| crystal | space group | method | result |
|---|---|---|---|
| CaSO4 | P6422 | DFT-r2SCAN | largest linear electro-optic coefficient 0.14 pm/V; max. electro-optic FOM (n³r) 0.50 pm/V; max. EO figure of merit n³r/ε<sub>r</sub> (ε<sub>r</sub> parallel to the field) 0.10 pm/V |
| ZnBeTe2 | Cm | r²SCAN and r²SCAN+rVV10 | largest linear electro-optic coefficient 1.95 pm/V; max. electro-optic FOM (n³r) 39.7 pm/V; max. EO figure of merit n³r/ε<sub>r</sub> (ε<sub>r</sub> parallel to the field) 4.22 pm/V |
| Y(HCO2)3 | R3m | DFT-r2SCAN | largest linear electro-optic coefficient 3.10 pm/V; max. electro-optic FOM (n³r) 15.8 pm/V; max. EO figure of merit n³r/ε<sub>r</sub> (ε<sub>r</sub> parallel to the field) 2.06 pm/V |
| Zn<sub>2</sub>Ga<sub>2</sub>O<sub>5</sub> | No. 160 | DFT-r2SCAN | largest linear electro-optic coefficient 0.17 pm/V; max. electro-optic FOM (n³r) 1.36 pm/V; max. EO figure of merit n³r/ε<sub>r</sub> (ε<sub>r</sub> parallel to the field) 0.10 pm/V |
| CdP2 | Pna21 | DFT-r2SCAN | largest linear electro-optic coefficient 1.80 pm/V; max. electro-optic FOM (n³r) 48.4 pm/V; max. EO figure of merit n³r/ε<sub>r</sub> (ε<sub>r</sub> parallel to the field) 4.46 pm/V |
| NaMg4V3O12 | I-42d | DFT-r2SCAN | largest linear electro-optic coefficient 0.46 pm/V; max. electro-optic FOM (n³r) 2.93 pm/V; max. EO figure of merit n³r/ε<sub>r</sub> (ε<sub>r</sub> parallel to the field) 0.34 pm/V |
| PtP<sub>2</sub>S<sub>6</sub> | No. 5 | r²SCAN and r²SCAN+rVV10 | largest linear electro-optic coefficient 3.08 pm/V; max. electro-optic FOM (n³r) 97.1 pm/V; max. EO figure of merit n³r/ε<sub>r</sub> (ε<sub>r</sub> parallel to the field) 8.58 pm/V |
| gallium tantalate | No. 30 | DFT-r2SCAN | largest linear electro-optic coefficient 5.19 pm/V; max. electro-optic FOM (n³r) 49.2 pm/V; max. EO figure of merit n³r/ε<sub>r</sub> (ε<sub>r</sub> parallel to the field) 2.53 pm/V |
| AlSiAsS | P3m1 | r²SCAN and r²SCAN+rVV10 | largest linear electro-optic coefficient 2.00 pm/V; max. electro-optic FOM (n³r) 29.9 pm/V; max. EO figure of merit n³r/ε<sub>r</sub> (ε<sub>r</sub> parallel to the field) 4.22 pm/V |
| Ba<sub>4</sub>As<sub>2</sub>S | No. 122 | r²SCAN and r²SCAN+rVV10 | largest linear electro-optic coefficient 1.89 pm/V; max. electro-optic FOM (n³r) 38.6 pm/V; max. EO figure of merit n³r/ε<sub>r</sub> (ε<sub>r</sub> parallel to the field) 1.79 pm/V |
| Ba<sub>5</sub>(BO<sub>3</sub>)<sub>3</sub>Cl | No. 20 | DFT-r2SCAN | largest linear electro-optic coefficient 0.14 pm/V; max. electro-optic FOM (n³r) 0.75 pm/V; max. EO figure of merit n³r/ε<sub>r</sub> (ε<sub>r</sub> parallel to the field) 0.07 pm/V |
| Ag<sub>2</sub>HgSiS<sub>4</sub> | No. 31 | DFT-r2SCAN | largest linear electro-optic coefficient 7.29 pm/V; max. electro-optic FOM (n³r) 135 pm/V; max. EO figure of merit n³r/ε<sub>r</sub> (ε<sub>r</sub> parallel to the field) 10.5 pm/V |
| LiBrO<sub>4</sub>·3H<sub>2</sub>O | No. 186 | r²SCAN and r²SCAN+rVV10 | largest linear electro-optic coefficient 1.85 pm/V; max. electro-optic FOM (n³r) 6.65 pm/V; max. EO figure of merit n³r/ε<sub>r</sub> (ε<sub>r</sub> parallel to the field) 1.24 pm/V |
| AuSiAs | No. 5 | DFT-r2SCAN | largest linear electro-optic coefficient 2.67 pm/V; max. electro-optic FOM (n³r) 238 pm/V; max. EO figure of merit n³r/ε<sub>r</sub> (ε<sub>r</sub> parallel to the field) 11.5 pm/V |
| beta-boron oxide | No. 36 | DFT-r2SCAN | largest linear electro-optic coefficient 0.42 pm/V; max. electro-optic FOM (n³r) 2.13 pm/V; max. EO figure of merit n³r/ε<sub>r</sub> (ε<sub>r</sub> parallel to the field) 0.34 pm/V |
| SrLa<sub>3</sub>MgAlO<sub>8</sub> | No. 38 | DFT-r2SCAN | largest linear electro-optic coefficient 3.78 pm/V; max. electro-optic FOM (n³r) 33.5 pm/V; max. EO figure of merit n³r/ε<sub>r</sub> (ε<sub>r</sub> parallel to the field) 0.92 pm/V |
| sinoite (disilicon dinitride oxide) | - | DFT-r2SCAN | largest linear electro-optic coefficient 0.54 pm/V; max. electro-optic FOM (n³r) 3.17 pm/V; max. EO figure of merit n³r/ε<sub>r</sub> (ε<sub>r</sub> parallel to the field) 0.50 pm/V |
| TiAuGa | No. 216 | DFT-r2SCAN | largest linear electro-optic coefficient 0.44 pm/V; max. electro-optic FOM (n³r) 46.8 pm/V; max. EO figure of merit n³r/ε<sub>r</sub> (ε<sub>r</sub> parallel to the field) 1.80 pm/V; refractive index (RI) 4.725 |
| ordered Mg<sub>0.5</sub>Zn<sub>0.5</sub>Te | No. 8 | r²SCAN and r²SCAN+rVV10 | largest linear electro-optic coefficient 2.79 pm/V; max. electro-optic FOM (n³r) 44.3 pm/V; max. EO figure of merit n³r/ε<sub>r</sub> (ε<sub>r</sub> parallel to the field) 4.94 pm/V |
| BaCa<sub>2</sub>SbAs | No. 99 | r²SCAN and r²SCAN+rVV10 | largest linear electro-optic coefficient 6.29 pm/V; max. electro-optic FOM (n³r) 96.6 pm/V; max. EO figure of merit n³r/ε<sub>r</sub> (ε<sub>r</sub> parallel to the field) 8.22 pm/V |
| Zn<sub>2</sub>SnSiP<sub>4</sub> | No. 82 | DFT-r2SCAN | largest linear electro-optic coefficient 2.73 pm/V; max. electro-optic FOM (n³r) 86.1 pm/V; max. EO figure of merit n³r/ε<sub>r</sub> (ε<sub>r</sub> parallel to the field) 7.10 pm/V |
| Pb<sub>2</sub>B<sub>2</sub>O<sub>5</sub> | No. 1 | DFT-r2SCAN | largest linear electro-optic coefficient 2.32 pm/V; max. electro-optic FOM (n³r) 20.0 pm/V; max. EO figure of merit n³r/ε<sub>r</sub> (ε<sub>r</sub> parallel to the field) 1.37 pm/V |
| half-Heusler VCoSn | F-43m | DFT-r2SCAN | largest linear electro-optic coefficient 2.46 pm/V; max. electro-optic FOM (n³r) 356 pm/V; max. EO figure of merit n³r/ε<sub>r</sub> (ε<sub>r</sub> parallel to the field) 8.03 pm/V; refractive index (RI) 5.247 |
| ordered In<sub>0.25</sub>Ga<sub>0.75</sub>N | No. 8 | DFT-r2SCAN | largest linear electro-optic coefficient 0.97 pm/V; max. electro-optic FOM (n³r) 14.8 pm/V; max. EO figure of merit n³r/ε<sub>r</sub> (ε<sub>r</sub> parallel to the field) 1.29 pm/V |